Calculated properties

c-Si, Mn$_{\mathrm{Si}}$, charge 0, spin 3/2, about C3v symmetry, nucleus: Si with 4 Si at 2.36 to 2.37 Å, 5.94 Å from the atom with the most spin, mean of 6 alike; PBEsol on HSE06 geometries (remark: may be spin-contaminated; the isotropic part lacks core polarization); ²⁹Si isotropic hyperfine coupling constant: 1.40 MHz; axial spin-dipolar term b of the ²⁹Si A-tensor (A∥ = a$_{iso}$ + 2b): 0.55 MHz